VSnSe4 [P-3m1], +2.25% biaxial strain in the (0001) plane by PBE+D3(BJ) → net magnetic moment 0.19 μB/atom
TiVO4 [Cmmm], +1% biaxial strain in the (010) plane by PBE → net magnetic moment 0.17 μB/atom
SnVS₄ [Cmmm, No. 65], at 3 GPa by PBE → net magnetic moment 0.18 μB/atom
AlFe₂W [Fm3̄m, No. 225] by PBEsol (remark: not the ground state) → net magnetic moment 0.22 μB/atom
MgEu2Hg2 [P4/mbm] by PBE+U → net magnetic moment 3.02 μB/atom
Cr₃V₄LuO₁₂ [C2/m, No. 12] by PBE+U → net magnetic moment 0.15 μB/atom
Co₂Mn₂N [Cmmm, No. 65] by PW91 → net magnetic moment 1.40 μB/atom
CrAsS4, sheet by PBEsol (remark: not the ground state; doubtful: the k-mesh, or the interpolation on it, may be too coarse) → net magnetic moment 0.48 μB/atom